Relaxed structures from a DFT study of Te on Sb's site at the Sb core of the 90° Shockley partial in GaSb (F-43m)

They can include metastable forms and reference structures, such as a clean host or a free molecule. Learned potentials proposed many of the starting structures, and made any amorphous part.

The defect in the dipole's cell (Ga288Sb287Te, charge +1), relaxed in r2SCAN:
576
Lattice="21.2393 -21.3152 0.0118 23.7565 21.3152 -0.032 0 0 17.3492" pbc="T T T"
Sb 22.121 -18.207 0.012
Ga 24.598 -17.309 0.011
Sb 24.49 -14.653 0.007
Sb 16.975 -14.638 0.01
Ga 19.486 -13.75 0.013
Ga 26.957 -13.72 0.001
Sb 11.882 -11.095 0.02
Sb 19.446 -11.089 0.009
Sb 26.921 -11.079 -0.001
Ga 21.956 -10.208 0.006
Sb 29.425 -7.565 -0.005
Sb 21.985 -7.548 0.007
Ga 24.492 -6.658 0.002
Ga 31.915 -6.702 0.016
Ga 9.309 -6.616 0.018
Ga 16.986 -6.648 0
Sb 31.964 -4.051 0.016
Sb 9.216 -3.954 0.019
Sb 24.61 -3.997 0.002
Ga 4.151 -3.097 0.019
Ga 19.656 -3.112 0
Ga 27.118 -3.097 -0.007
Sb 20.009 -0.464 0.001
Ga 1.23 0.451 0.035
Sb 22.852 3.099 -0.001
Sb 38.351 3.063 0.005
Sb 15.515 3.231 -0.002
Ga 25.374 4.006 -0.002
Ga 40.848 4.019 -0.01
Ga 17.992 4.05 0.002
Sb 33.098 6.606 0.024
Sb 18.061 6.684 0.006
Sb 25.501 6.665 0.004
Ga 28.022 7.549 0.004
Ga 35.63 7.525 -0.006
Ga 20.541 7.562 0.003
Sb 20.57 10.209 0.004
Sb 28.067 10.212 0.004
Ga 15.607 11.046 0.025
Ga 23.05 11.116 -0.001
Ga 30.585 11.103 0.014
Sb 23.023 13.768 -0.008
Sb 30.559 13.771 -0.003
Ga 18.048 14.576 -0.013
Ga 25.514 14.666 -0.006
Sb 25.411 17.32 -0.018
Ga 20.4 18.183 -0.016
Sb 3.772 -0.445 0.099
Ga 8.602 0.43 0.078
Ga 33.073 3.912 0.07
Sb 15.58 13.682 0.067
Ga 34.463 -3.261 0.189
Ga 14.948 0.671 0.341
Sb 34.984 -0.682 0.696
Ga 12.659 0.661 1.338
Sb 37.622 -0.655 1.919
Sb 13.23 -3.86 2.002
Sb 11.878 3.151 2.022
Sb 30.628 -11.1 2.143
Ga 13.178 -6.548 2.094
Ga 15.86 -3.048 2.142
Sb 31.102 -0.497 2.121
Ga 26.276 0.458 2.093
Ga 42.512 0.472 2.139
Ga 7.033 4.054 2.12
Ga 14.287 4.145 2.132
Ga 9.417 7.588 2.095
Sb 21.652 17.291 2.15
Ga 24.12 18.199 2.148
Sb 18.389 -18.192 2.178
Ga 20.88 -17.293 2.182
Sb 20.754 -14.642 2.176
Sb 28.191 -14.623 2.152
Ga 15.659 -13.795 2.18
Ga 23.248 -13.757 2.173
Sb 15.652 -11.107 2.171
Sb 23.203 -11.102 2.17
Ga 33.127 -10.288 2.158
Ga 10.626 -10.159 2.193
Ga 18.177 -10.209 2.18
Ga 25.692 -10.205 2.171
Sb 33.112 -7.662 2.164
Sb 25.715 -7.553 2.169
Sb 10.638 -7.463 2.18
Sb 18.213 -7.536 2.186
Ga 20.741 -6.661 2.177
Ga 28.207 -6.673 2.161
Sb 5.459 -3.964 2.195
Sb 20.865 -3.998 2.183
Sb 28.3 -4.016 2.162
Ga 38.001 -3.27 2.168
Ga 30.794 -3.155 2.187
Ga 23.391 -3.098 2.167
Ga 7.968 -3.018 2.23
Sb 16.412 -0.433 2.243
Sb 23.727 -0.447 2.151
Ga 18.903 0.442 2.202
Ga 5.086 0.459 2.25
Sb 4.597 3.101 2.168
Sb 19.145 3.098 2.172
Sb 26.635 3.105 2.152
Ga 36.935 3.861 2.167
Ga 21.64 3.996 2.169
Ga 29.205 3.967 2.16
Sb 29.297 6.643 2.163
Sb 36.885 6.57 2.156
Sb 21.76 6.652 2.167
Sb 14.349 6.754 2.168
Ga 31.842 7.508 2.206
Ga 16.841 7.559 2.174
Ga 24.254 7.562 2.167
Sb 16.851 10.191 2.188
Sb 24.305 10.221 2.165
Sb 31.871 10.202 2.179
Ga 19.323 11.091 2.17
Ga 26.808 11.123 2.165
Sb 19.287 13.735 2.169
Sb 26.79 13.784 2.161
Ga 21.757 14.641 2.16
Ga 29.299 14.689 2.167
Sb 23.774 20.855 2.159
Ga 35.585 -6.815 2.276
Sb 34.287 3.011 2.292
Sb 35.558 -4.185 2.376
Sb 7.677 -0.356 2.415
Ga 33.547 0.446 2.611
Sb 12.67 -0.38 3.87
Ga 12.084 -2.975 4.226
Sb 41.227 -0.464 4.245
Ga 29.869 0.448 4.242
Ga 38.652 0.452 4.201
Ga 10.674 4.105 4.22
Sb 10.655 6.734 4.249
Sb 22.13 -18.202 4.349
Sb 16.972 -14.652 4.342
Sb 24.483 -14.657 4.342
Ga 19.485 -13.762 4.343
Ga 26.961 -13.769 4.335
Sb 19.449 -11.102 4.341
Sb 26.908 -11.123 4.334
Ga 29.389 -10.254 4.318
Ga 14.396 -10.158 4.33
Ga 21.957 -10.218 4.339
Sb 21.99 -7.559 4.338
Sb 29.38 -7.621 4.328
Sb 14.413 -7.465 4.302
Ga 31.878 -6.85 4.332
Ga 24.491 -6.66 4.335
Sb 31.879 -4.233 4.329
Sb 24.608 -4.003 4.331
Ga 4.117 -3.112 4.35
Ga 19.621 -3.089 4.348
Ga 27.111 -3.107 4.328
Sb 27.382 -0.452 4.303
Ga 1.25 0.461 4.327
Sb 15.434 3.097 4.275
Sb 22.867 3.1 4.331
Sb 38.319 3.096 4.319
Sb 8.207 3.227 4.323
Ga 17.919 3.979 4.333
Ga 25.391 4.002 4.323
Ga 40.844 4.005 4.307
Sb 18.03 6.634 4.339
Sb 25.517 6.668 4.322
Ga 20.515 7.529 4.328
Ga 35.631 7.509 4.336
Ga 13.126 7.598 4.334
Ga 28.039 7.563 4.325
Sb 13.118 10.221 4.341
Sb 20.556 10.181 4.331
Sb 28.092 10.236 4.323
Ga 23.035 11.1 4.327
Ga 30.616 11.15 4.336
Sb 23.011 13.753 4.327
Sb 30.625 13.837 4.326
Ga 18.048 14.599 4.345
Ga 25.499 14.65 4.32
Sb 25.387 17.303 4.317
Ga 20.406 18.201 4.313
Ga 24.606 -17.305 4.35
Sb 11.883 -11.106 4.355
Ga 16.96 -6.609 4.353
Ga 9.394 -6.494 4.357
Sb 39.215 -4.07 4.362
Sb 17.047 -3.937 4.363
Sb 9.416 -3.786 4.359
Sb 3.758 -0.455 4.351
Sb 19.989 -0.443 4.422
Ga 15.154 0.425 4.391
Ga 22.537 0.448 4.358
Sb 30.433 3.064 4.357
Sb 33.093 6.594 4.406
Ga 15.618 11.032 4.366
Sb 15.6 13.658 4.407
Ga 34.287 -3.288 4.541
Ga 33.056 3.898 4.467
Ga 8.791 0.661 4.689
Sb 33.8 -0.694 5.066
Ga 11.073 0.649 5.693
Sb 31.149 -0.67 6.261
Sb 37.664 -0.503 6.434
Ga 42.492 0.458 6.419
Sb 11.819 3.138 6.369
Ga 9.428 7.572 6.438
Sb 18.361 -18.204 6.512
Ga 20.86 -17.308 6.516
Sb 20.741 -14.652 6.516
Sb 28.189 -14.615 6.52
Ga 23.238 -13.77 6.514
Ga 15.707 -13.743 6.51
Sb 15.676 -11.073 6.494
Sb 23.191 -11.113 6.511
Sb 30.63 -11.106 6.484
Ga 33.115 -10.252 6.519
Ga 10.627 -10.165 6.524
Ga 18.199 -10.198 6.507
Ga 25.681 -10.222 6.501
Sb 25.697 -7.573 6.505
Sb 33.106 -7.626 6.529
Sb 10.637 -7.47 6.522
Sb 18.232 -7.536 6.502
Ga 20.756 -6.66 6.505
Ga 28.189 -6.712 6.5
Ga 13.174 -6.552 6.493
Sb 28.251 -4.068 6.503
Sb 5.432 -3.998 6.508
Sb 20.879 -4.003 6.501
Sb 13.219 -3.862 6.482
Ga 30.74 -3.272 6.478
Ga 37.958 -3.167 6.508
Ga 23.405 -3.104 6.502
Ga 7.929 -3.046 6.506
Sb 23.752 -0.455 6.515
Ga 26.257 0.477 6.495
Sb 4.597 3.114 6.509
Sb 19.121 3.086 6.505
Sb 26.616 3.123 6.503
Ga 14.303 4.001 6.46
Ga 21.63 3.976 6.494
Ga 29.168 4.003 6.497
Ga 37.041 3.99 6.526
Ga 7.044 4.066 6.519
Sb 21.75 6.64 6.493
Sb 14.327 6.651 6.482
Sb 29.284 6.668 6.501
Sb 36.953 6.658 6.502
Ga 16.811 7.522 6.506
Ga 24.247 7.536 6.483
Ga 31.822 7.546 6.542
Sb 16.84 10.164 6.534
Sb 24.315 10.197 6.484
Sb 31.86 10.227 6.515
Ga 19.32 11.063 6.494
Ga 26.812 11.112 6.485
Sb 19.293 13.706 6.5
Sb 26.781 13.768 6.484
Ga 21.754 14.645 6.488
Ga 29.289 14.661 6.488
Sb 21.656 17.303 6.489
Ga 24.127 18.211 6.484
Sb 23.8 20.871 6.463
Ga 35.59 -6.802 6.579
Sb 35.564 -4.172 6.649
Ga 15.813 -3.008 6.555
Sb 7.337 -0.433 6.612
Ga 18.674 0.444 6.581
Ga 4.858 0.453 6.557
Sb 34.52 3.063 6.636
Sb 16.071 -0.349 6.738
Ga 35.236 0.49 6.946
Sb 11.072 -0.412 8.202
Ga 30.136 0.448 8.543
Sb 14.448 -7.516 8.639
Ga 11.716 -3.003 8.552
Sb 27.55 -0.457 8.595
Sb 41.385 -0.465 8.625
Ga 38.901 0.437 8.553
Sb 30.474 3.091 8.635
Ga 10.687 4.085 8.557
Sb 10.647 6.711 8.606
Ga 13.13 7.553 8.646
Ga 23.008 11.143 8.582
Ga 25.522 14.67 8.648
Sb 22.121 -18.207 8.687
Ga 24.597 -17.31 8.685
Sb 24.49 -14.654 8.682
Sb 16.976 -14.638 8.684
Ga 19.487 -13.75 8.687
Ga 26.956 -13.721 8.676
Sb 11.884 -11.095 8.695
Sb 19.446 -11.089 8.684
Sb 26.921 -11.079 8.673
Ga 14.41 -10.193 8.668
Ga 21.956 -10.208 8.68
Ga 29.412 -10.211 8.653
Sb 29.425 -7.565 8.669
Sb 21.985 -7.548 8.681
Ga 24.492 -6.659 8.677
Ga 31.915 -6.702 8.69
Ga 9.312 -6.616 8.692
Ga 16.987 -6.647 8.675
Sb 31.963 -4.052 8.69
Sb 39.203 -4.098 8.654
Sb 9.215 -3.954 8.692
Sb 17.106 -3.987 8.668
Sb 24.61 -3.997 8.676
Ga 4.152 -3.098 8.69
Ga 19.656 -3.112 8.675
Ga 27.119 -3.099 8.668
Sb 20.009 -0.463 8.675
Ga 22.522 0.449 8.658
Ga 1.229 0.451 8.709
Sb 8.27 3.106 8.658
Sb 22.851 3.1 8.669
Sb 38.351 3.064 8.68
Sb 15.515 3.231 8.673
Ga 33.075 3.91 8.745
Ga 17.992 4.049 8.674
Ga 25.373 4 8.674
Ga 40.848 4.019 8.664
Sb 33.101 6.604 8.697
Sb 18.057 6.682 8.678
Sb 25.51 6.668 8.652
Ga 28.036 7.539 8.679
Ga 35.632 7.525 8.669
Ga 20.54 7.552 8.657
Sb 13.121 10.18 8.656
Sb 20.552 10.199 8.683
Sb 28.066 10.203 8.654
Ga 15.602 11.048 8.697
Ga 30.591 11.106 8.69
Sb 15.577 13.683 8.741
Sb 23.026 13.787 8.671
Sb 30.559 13.772 8.668
Ga 18.043 14.579 8.656
Sb 25.41 17.323 8.654
Ga 20.398 18.186 8.656
Sb 3.772 -0.445 8.773
Ga 8.601 0.429 8.752
Ga 34.462 -3.261 8.863
Ga 14.948 0.671 9.015
Sb 34.983 -0.682 9.37
Ga 12.659 0.661 10.013
Sb 37.622 -0.654 10.593
Sb 13.231 -3.86 10.677
Sb 11.878 3.152 10.697
Sb 28.19 -14.624 10.827
Ga 23.248 -13.757 10.847
Sb 15.654 -11.107 10.846
Sb 23.203 -11.102 10.845
Sb 30.625 -11.1 10.818
Ga 33.124 -10.288 10.833
Ga 25.692 -10.206 10.845
Sb 33.11 -7.662 10.839
Sb 25.715 -7.554 10.844
Ga 28.208 -6.675 10.835
Ga 13.18 -6.547 10.769
Sb 28.301 -4.018 10.837
Ga 37.999 -3.268 10.842
Ga 23.391 -3.099 10.842
Ga 15.861 -3.047 10.816
Sb 31.103 -0.498 10.796
Sb 23.727 -0.448 10.825
Ga 26.277 0.455 10.767
Ga 42.511 0.473 10.814
Sb 4.596 3.1 10.843
Sb 19.145 3.1 10.846
Sb 26.638 3.104 10.827
Ga 36.936 3.861 10.842
Ga 21.643 3.986 10.844
Ga 29.21 3.96 10.835
Ga 7.032 4.053 10.794
Ga 14.287 4.144 10.807
Sb 29.305 6.637 10.837
Sb 36.887 6.569 10.831
Sb 21.735 6.654 10.841
Sb 14.348 6.754 10.842
Ga 24.257 7.453 10.841
Ga 9.416 7.588 10.77
Ga 16.841 7.558 10.849
Te 24.301 10.222 10.839
Ga 19.311 11.1 10.845
Ga 26.908 11.159 10.839
Sb 19.278 13.741 10.843
Sb 26.78 13.806 10.835
Ga 21.745 14.647 10.834
Ga 29.309 14.687 10.842
Sb 21.651 17.296 10.825
Ga 24.12 18.199 10.822
Sb 23.774 20.855 10.833
Sb 18.389 -18.192 10.853
Ga 20.88 -17.293 10.856
Sb 20.754 -14.642 10.851
Ga 15.661 -13.795 10.854
Ga 10.63 -10.158 10.868
Ga 18.179 -10.209 10.855
Sb 10.639 -7.462 10.855
Sb 18.214 -7.536 10.861
Ga 20.742 -6.661 10.852
Sb 5.456 -3.965 10.87
Sb 20.865 -3.998 10.858
Ga 30.795 -3.156 10.861
Ga 7.968 -3.02 10.905
Sb 16.413 -0.432 10.917
Ga 18.904 0.441 10.876
Ga 5.085 0.458 10.924
Ga 31.851 7.506 10.881
Sb 16.844 10.19 10.863
Sb 31.873 10.201 10.853
Ga 35.582 -6.814 10.951
Sb 34.289 3.01 10.967
Sb 35.557 -4.184 11.051
Sb 7.675 -0.358 11.089
Ga 33.547 0.445 11.286
Sb 12.67 -0.381 12.544
Ga 12.085 -2.975 12.9
Sb 41.226 -0.462 12.92
Ga 29.87 0.446 12.916
Ga 38.651 0.452 12.876
Ga 10.673 4.105 12.895
Sb 10.655 6.733 12.923
Sb 22.13 -18.203 13.024
Ga 24.606 -17.305 13.025
Sb 16.972 -14.652 13.017
Sb 24.483 -14.657 13.017
Ga 19.485 -13.762 13.018
Ga 26.961 -13.769 13.01
Sb 11.885 -11.106 13.029
Sb 19.449 -11.102 13.016
Sb 26.907 -11.124 13.009
Ga 29.388 -10.254 12.993
Ga 14.398 -10.158 13.004
Ga 21.958 -10.218 13.014
Sb 21.99 -7.559 13.013
Sb 29.379 -7.622 13.004
Sb 14.413 -7.465 12.977
Ga 31.878 -6.85 13.008
Ga 24.491 -6.66 13.01
Ga 16.961 -6.609 13.027
Ga 9.397 -6.494 13.032
Sb 31.879 -4.233 13.005
Sb 39.213 -4.068 13.037
Sb 24.608 -4.004 13.006
Sb 17.047 -3.937 13.037
Sb 9.416 -3.786 13.034
Ga 4.119 -3.112 13.027
Ga 19.621 -3.089 13.023
Ga 27.111 -3.11 13.002
Sb 3.758 -0.455 13.026
Sb 27.383 -0.454 12.977
Ga 22.538 0.446 13.033
Ga 1.249 0.46 13.003
Sb 15.434 3.097 12.95
Sb 22.865 3.1 13.01
Sb 30.436 3.062 13.033
Sb 38.32 3.096 12.994
Sb 8.207 3.226 12.997
Ga 17.919 3.977 13.01
Ga 25.39 3.996 12.995
Ga 40.844 4.005 12.982
Sb 18.026 6.632 13.016
Sb 25.526 6.671 13.024
Ga 20.513 7.519 13.023
Ga 35.634 7.509 13.01
Ga 13.125 7.598 13.01
Ga 28.053 7.553 13
Sb 13.115 10.221 13.015
Sb 20.538 10.172 13
Sb 28.092 10.226 13.022
Ga 15.613 11.033 13.042
Ga 30.623 11.153 13.009
Sb 23.014 13.771 12.998
Sb 30.625 13.838 13.005
Ga 18.043 14.602 13.025
Ga 25.508 14.655 13.016
Sb 25.387 17.306 12.994
Ga 20.405 18.203 12.99
Sb 19.989 -0.442 13.097
Ga 15.154 0.425 13.066
Ga 33.058 3.897 13.142
Sb 33.095 6.593 13.082
Ga 22.994 11.126 13.094
Sb 15.597 13.659 13.082
Ga 34.287 -3.288 13.217
Ga 8.791 0.659 13.364
Sb 33.8 -0.694 13.741
Ga 11.073 0.648 14.367
Sb 31.149 -0.67 14.936
Sb 11.819 3.138 15.044
Sb 37.664 -0.503 15.109
Ga 42.492 0.458 15.094
Ga 14.303 4 15.136
Ga 9.428 7.572 15.113
Sb 23.8 20.871 15.138
Sb 18.361 -18.204 15.188
Ga 20.86 -17.308 15.191
Sb 20.741 -14.652 15.191
Sb 28.189 -14.615 15.194
Ga 23.238 -13.77 15.189
Ga 15.707 -13.743 15.185
Sb 15.676 -11.072 15.169
Sb 23.191 -11.113 15.186
Sb 30.63 -11.106 15.16
Ga 33.115 -10.252 15.195
Ga 10.627 -10.165 15.196
Ga 18.199 -10.198 15.182
Ga 25.681 -10.222 15.176
Sb 25.697 -7.573 15.18
Sb 33.106 -7.626 15.204
Sb 10.637 -7.47 15.198
Sb 18.232 -7.536 15.177
Ga 20.756 -6.66 15.18
Ga 28.189 -6.712 15.175
Ga 13.174 -6.552 15.167
Sb 28.251 -4.068 15.178
Sb 5.432 -3.998 15.185
Sb 20.879 -4.003 15.176
Sb 13.219 -3.862 15.157
Ga 30.74 -3.272 15.154
Ga 37.958 -3.167 15.185
Ga 23.405 -3.104 15.176
Ga 7.929 -3.046 15.182
Ga 15.813 -3.008 15.23
Sb 23.752 -0.455 15.19
Ga 4.858 0.453 15.232
Ga 26.257 0.477 15.167
Sb 4.597 3.114 15.184
Sb 19.121 3.086 15.183
Sb 26.616 3.123 15.178
Ga 21.63 3.976 15.176
Ga 29.168 4.003 15.171
Ga 37.041 3.99 15.201
Ga 7.044 4.066 15.194
Sb 21.75 6.64 15.184
Sb 14.327 6.65 15.157
Sb 29.284 6.668 15.185
Sb 36.953 6.658 15.177
Ga 16.811 7.522 15.187
Ga 24.247 7.536 15.185
Ga 31.822 7.547 15.216
Sb 16.84 10.164 15.205
Sb 24.315 10.196 15.188
Sb 31.86 10.227 15.191
Ga 19.32 11.063 15.185
Ga 26.813 11.111 15.185
Sb 19.293 13.706 15.174
Sb 26.781 13.768 15.175
Ga 21.754 14.645 15.179
Ga 29.289 14.661 15.169
Sb 21.656 17.303 15.161
Ga 24.127 18.211 15.165
Ga 35.591 -6.802 15.256
Sb 35.564 -4.172 15.324
Sb 7.337 -0.433 15.288
Ga 18.674 0.444 15.257
Sb 34.52 3.063 15.312
Sb 16.071 -0.349 15.413
Ga 35.236 0.49 15.621
Sb 11.073 -0.412 16.876
Ga 11.715 -3.003 17.227
Ga 38.902 0.436 17.228
Ga 30.135 0.45 17.218
Ga 10.687 4.085 17.232
Ga 14.408 -10.193 17.342
Ga 29.412 -10.21 17.328
Sb 14.447 -7.516 17.314
Sb 39.205 -4.1 17.328
Sb 17.106 -3.987 17.343
Sb 27.549 -0.455 17.269
Sb 41.386 -0.467 17.3
Ga 22.521 0.451 17.333
Sb 8.27 3.107 17.332
Sb 30.471 3.093 17.312
Sb 10.647 6.712 17.281
Ga 13.13 7.553 17.322
Sb 13.125 10.18 17.33
